{"compound": "Ta₄Rh₅Sb₅ (110)", "space_group": "I4̄", "system": "top layer half a plane of Sb, then Rh, from the bulk band edges", "method": "HSE06 hybrid DFT", "electron affinity (EA) [eV]": 3.44}
{"compound": "Ir₃Se₈", "space_group": "R3̄", "method": "r2SCAN meta-GGA", "formation enthalpy [eV per atom]": -0.35}